## TaNi₂Cu (space group Pmmn)
DFT (r2SCAN) results
unscreened plasma energy of free electrons: 3.93 eV
least unscreened plasma energy over polarisations: 3.47 eV
lowest plasmon: 15.75 eV
sunlight absorbed by an opaque piece: 44 %
daylight through a 10 nm film: 16 %
width of hyperbolic range: 0.00 eV

## Cr₅Ir (space group Cmmm)
DFT (r2SCAN) results
unscreened plasma energy of free electrons: 3.04 eV
least unscreened plasma energy over polarisations: 2.69 eV
lowest plasmon: 13.01 eV
sunlight absorbed by an opaque piece: 44 %
daylight through a 10 nm film: 20 %
width of hyperbolic range: 0.00 eV

## Sr₃In₄Al₂ (space group C2/m)
DFT (r2SCAN) results
unscreened plasma energy of free electrons: 2.66 eV
least unscreened plasma energy over polarisations: 1.98 eV
lowest plasmon: 11.17 eV
sunlight absorbed by an opaque piece: 44 %
daylight through a 10 nm film: 18 %
width of hyperbolic range: 0.00 eV

## BiZnF6 (space group R-3)
DFT (r2SCAN) results
unscreened plasma energy of free electrons: 2.09 eV
least unscreened plasma energy over polarisations: 1.95 eV
lowest plasmon: 1.26 eV
interband onset: 1.90 eV
width of clear window above plasmon: 0.64 eV
sunlight absorbed by an opaque piece: 77 %

## NiIrZnGa (space group F4̄3m)
DFT (r2SCAN) results
unscreened plasma energy of free electrons: 5.91 eV
lowest plasmon: 19.36 eV
plasmonic quality −ε1/ε2 at 633 nm: 0.13
sunlight absorbed by an opaque piece: 39 %
daylight through a 10 nm film: 28 %
mean interband ε2 from 800 to 2500 nm: 25

## ScZr₂Al (space group P4/mmm)
DFT (r2SCAN) results
unscreened plasma energy of free electrons: 3.55 eV
lowest plasmon: 15.55 eV
plasmonic quality −ε1/ε2 at 633 nm: 0.33
sunlight absorbed by an opaque piece: 38 %
daylight through a 10 nm film: 23 %
width of hyperbolic range: 0.00 eV

## Zr₂CoIr₃Si₄ (space group P4̄m2)
DFT (r2SCAN) results
unscreened plasma energy of free electrons: 3.74 eV
least unscreened plasma energy over polarisations: 2.96 eV
lowest plasmon: 21.42 eV
sunlight absorbed by an opaque piece: 45 %
daylight through a 10 nm film: 24 %
width of hyperbolic range: 0.00 eV

## Ba₂FePtO₆ (space group Fm3̄m)
r2SCAN+U results
unscreened plasma energy of free electrons: 1.91 eV
lowest plasmon: 0.80 eV
width of clear window above plasmon: 0.46 eV
sunlight absorbed by an opaque piece: 76 %
daylight through a 10 nm film: 62 %
mean interband ε2 from 800 to 2500 nm: 0.99

## Mg₅RuZn₆ (space group Cmmm)
DFT (r2SCAN) results
unscreened plasma energy of free electrons: 4.72 eV
least unscreened plasma energy over polarisations: 3.57 eV
lowest plasmon: 12.69 eV
plasmonic quality −ε1/ε2 at 633 nm: 0.34
sunlight absorbed by an opaque piece: 32 %
daylight through a 10 nm film: 15 %

## ZnGaAl (space group Amm2)
DFT (r2SCAN) results
unscreened plasma energy of free electrons: 10.02 eV
least unscreened plasma energy over polarisations: 8.90 eV
lowest plasmon: 14.19 eV
plasmonic quality −ε1/ε2 at 633 nm: 0.92
sunlight absorbed by an opaque piece: 15 %
daylight through a 10 nm film: 7 %

## CaCoSi₃ (space group Cmmm)
DFT (r2SCAN) results
unscreened plasma energy of free electrons: 4.14 eV
least unscreened plasma energy over polarisations: 3.18 eV
lowest plasmon: 16.75 eV
sunlight absorbed by an opaque piece: 49 %
daylight through a 10 nm film: 41 %
width of hyperbolic range: 0.00 eV

## W₂AlB₂ (space group P4/mbm)
DFT (r2SCAN) results
unscreened plasma energy of free electrons: 4.60 eV
least unscreened plasma energy over polarisations: 3.82 eV
sunlight absorbed by an opaque piece: 53 %
daylight through a 10 nm film: 29 %
mean interband ε2 from 800 to 2500 nm: 9.1

## RhPdPtSb (space group P4/nmm)
DFT (r2SCAN) results
unscreened plasma energy of free electrons: 4.50 eV
least unscreened plasma energy over polarisations: 4.01 eV
lowest plasmon: 7.55 eV
plasmonic quality −ε1/ε2 at 633 nm: 0.22
sunlight absorbed by an opaque piece: 39 %
daylight through a 10 nm film: 25 %

## MoGa₅ (space group P6₃22)
DFT (r2SCAN) results
unscreened plasma energy of free electrons: 3.86 eV
least unscreened plasma energy over polarisations: 2.84 eV
lowest plasmon: 15.32 eV
sunlight absorbed by an opaque piece: 41 %
daylight through a 10 nm film: 12 %
width of hyperbolic range: 0.01 eV

## Mg₄Pt₂GaSi (space group P6̄m2)
DFT (r2SCAN) results
unscreened plasma energy of free electrons: 4.93 eV
least unscreened plasma energy over polarisations: 1.14 eV
lowest plasmon: 15.31 eV
sunlight absorbed by an opaque piece: 46 %
daylight through a 10 nm film: 30 %
width of hyperbolic range: 0.33 eV

## Sc2Rh2In3 (space group C2/m)
DFT (r2SCAN) results
unscreened plasma energy of free electrons: 3.80 eV
least unscreened plasma energy over polarisations: 3.20 eV
lowest plasmon: 12.62 eV
sunlight absorbed by an opaque piece: 45 %
daylight through a 10 nm film: 28 %
width of hyperbolic range: 0.00 eV

## Sr3AuGa3Ge2 (space group P-62m)
DFT (r2SCAN) results
unscreened plasma energy of free electrons: 2.91 eV
least unscreened plasma energy over polarisations: 2.60 eV
lowest plasmon: 12.99 eV
plasmonic quality −ε1/ε2 at 633 nm: 0.11
sunlight absorbed by an opaque piece: 42 %
daylight through a 10 nm film: 18 %

## Sc4Cu3Ga (space group R-3m)
DFT (r2SCAN) results
unscreened plasma energy of free electrons: 4.68 eV
least unscreened plasma energy over polarisations: 4.60 eV
lowest plasmon: 13.91 eV
sunlight absorbed by an opaque piece: 47 %
daylight through a 10 nm film: 40 %
width of hyperbolic range: 0.00 eV

## BiInSbO₆ (space group P4₂nm)
DFT (r2SCAN) results
unscreened plasma energy of free electrons: 2.08 eV
least unscreened plasma energy over polarisations: 1.04 eV
lowest plasmon: 1.23 eV
width of clear window above plasmon: 0.79 eV
sunlight absorbed by an opaque piece: 77 %
daylight through a 10 nm film: 77 %

## TiNbAl (space group Pnma)
DFT (r2SCAN) results
unscreened plasma energy of free electrons: 2.39 eV
least unscreened plasma energy over polarisations: 2.14 eV
lowest plasmon: 18.26 eV
sunlight absorbed by an opaque piece: 41 %
daylight through a 10 nm film: 17 %
width of hyperbolic range: 0.00 eV

## ScPd₈Sb₂ (space group C2/m)
DFT (r2SCAN) results
unscreened plasma energy of free electrons: 3.24 eV
least unscreened plasma energy over polarisations: 2.69 eV
plasmonic quality −ε1/ε2 at 633 nm: 0.05
sunlight absorbed by an opaque piece: 41 %
daylight through a 10 nm film: 24 %
width of hyperbolic range: 0.00 eV

## FeSi-type AuBe
DFT (r2SCAN) results
unscreened plasma energy of free electrons: 5.29 eV
lowest plasmon: 15.59 eV
plasmonic quality −ε1/ε2 at 633 nm: 0.77
sunlight absorbed by an opaque piece: 34 %
daylight through a 10 nm film: 30 %
mean interband ε2 from 800 to 2500 nm: 41

## ScPd2Si2 (space group P4/nmm)
DFT (r2SCAN) results
unscreened plasma energy of free electrons: 4.90 eV
least unscreened plasma energy over polarisations: 4.73 eV
lowest plasmon: 17.76 eV
sunlight absorbed by an opaque piece: 43 %
daylight through a 10 nm film: 29 %
width of hyperbolic range: 0.00 eV

## TaRuSi (space group Pnma)
DFT (r2SCAN) results
unscreened plasma energy of free electrons: 3.19 eV
least unscreened plasma energy over polarisations: 2.59 eV
lowest plasmon: 22.64 eV
sunlight absorbed by an opaque piece: 45 %
daylight through a 10 nm film: 18 %
width of hyperbolic range: 0.00 eV

## Ca₂RhSi₃ (space group Fmmm)
DFT (r2SCAN) results
unscreened plasma energy of free electrons: 3.74 eV
least unscreened plasma energy over polarisations: 1.68 eV
lowest plasmon: 14.16 eV
plasmonic quality −ε1/ε2 at 633 nm: 0.04
sunlight absorbed by an opaque piece: 49 %
daylight through a 10 nm film: 43 %

## Sc2NiSn (space group P21/m)
DFT (r2SCAN) results
unscreened plasma energy of free electrons: 1.87 eV
least unscreened plasma energy over polarisations: 1.70 eV
lowest plasmon: 14.20 eV
plasmonic quality −ε1/ε2 at 633 nm: 0.03
sunlight absorbed by an opaque piece: 47 %
daylight through a 10 nm film: 29 %

## La₄Bi₂AsS (space group Imma)
r2SCAN+rVV10 results
unscreened plasma energy of free electrons: 2.72 eV
lowest plasmon: 10.39 eV
sunlight absorbed by an opaque piece: 65 %
daylight through a 10 nm film: 45 %
width of hyperbolic range: 0.00 eV
mean interband ε2 from 800 to 2500 nm: 4.2

## SrNiSn3 (space group Pmn21)
DFT (r2SCAN) results
unscreened plasma energy of free electrons: 3.04 eV
least unscreened plasma energy over polarisations: 2.66 eV
lowest plasmon: 12.75 eV
plasmonic quality −ε1/ε2 at 633 nm: 0.14
sunlight absorbed by an opaque piece: 38 %
daylight through a 10 nm film: 19 %

## HfTiGa2 (space group P4/mmm)
DFT (r2SCAN) results
unscreened plasma energy of free electrons: 4.71 eV
lowest plasmon: 17.24 eV
sunlight absorbed by an opaque piece: 45 %
daylight through a 10 nm film: 28 %
mean interband ε2 from 800 to 2500 nm: 26

## Ba₂Pt₃AgBi₄ (space group P4̄m2)
r2SCAN+rVV10 results
unscreened plasma energy of free electrons: 3.69 eV
least unscreened plasma energy over polarisations: 2.56 eV
lowest plasmon: 11.07 eV
sunlight absorbed by an opaque piece: 46 %
daylight through a 10 nm film: 36 %
width of hyperbolic range: 0.00 eV

## La₂MgPd₃Sn₄ (space group P4̄m2)
DFT (r2SCAN) results
unscreened plasma energy of free electrons: 4.34 eV
least unscreened plasma energy over polarisations: 3.26 eV
lowest plasmon: 12.66 eV
plasmonic quality −ε1/ε2 at 633 nm: 0.09
sunlight absorbed by an opaque piece: 45 %
daylight through a 10 nm film: 33 %

## Ni2SbTe2 (space group P63/mmc)
r2SCAN+rVV10 results
unscreened plasma energy of free electrons: 3.65 eV
least unscreened plasma energy over polarisations: 2.62 eV
lowest plasmon: 18.20 eV
plasmonic quality −ε1/ε2 at 633 nm: 0.07
sunlight absorbed by an opaque piece: 41 %
daylight through a 10 nm film: 21 %